| Crystal | Case | Functional | Remark | Vibrational frequency in the harmonic approximation [1/cm] |
|---|---|---|---|---|
| amorphous SiO2 with 4.1 OH per nm² | band of the Si-O stretch of OH bonded to Si (the lower in wavenumber of 2 such; one mode per cell) at the reacting site before the step O-H* + O-Si(nPr)Cl2* → (O)2Si(nPr)Cl* + HCl (earlier: Si(nPr)Cl3 binds at O-H and loses Cl as HCl), 1.5 nm² cell | PBEsol | such values missed their lab check in r2SCAN+rVV10; one small patch, and a learned potential made the glass | 907 |